Simulation summary

Ir at the Σ13 (510)[001] symmetric tilt grain boundary in bcc Mo, one solute atom per 0.76 nm² by PBEsol (remark: only its sign in r2SCAN was checked against measurements) => Rice-Wang change in the work of separation per solute atom (negative if embrittling) (solute at its most stable site on either fracture surface) -0.48 eV
F at the Σ5 symmetric tilt grain boundary on the (310) plane with [001] tilt axis in fcc Al, one solute atom per 1.01 nm² by PBEsol (remark: only its sign in r2SCAN was checked against measurements) => Rice-Wang change in the work of separation per solute atom (negative if embrittling) (solute left where the cleavage finds it) -1.24 eV
Hf at the Σ3 (112)[1-10] symmetric tilt grain boundary in fcc Cu, one solute atom per 0.63 nm² by PBEsol (remark: only its sign in r2SCAN was checked against measurements) => Rice-Wang change in the work of separation per solute atom (negative if embrittling) (solute at its most stable site on either fracture surface) 0.29 eV
Mn substituting for Al at the coincidence interface of Al3Sc(111) with N-terminated wurtzite AlN(000-1), one solute atom per 1.16 nm², matched at 4:13 surface cells, rotated by 13.9°, AlN strained by 3.2% and 3.2% by RPBE (remark: the same calculation in r2SCAN missed its lab check; an idealized interface, with no sites tried inside the AlN; the conductor would break within itself first; the fracture surfaces are metastable) => Rice-Wang change in the work of separation per solute atom (negative if embrittling) (solute on the Al3Sc fracture surface) 0.35 eV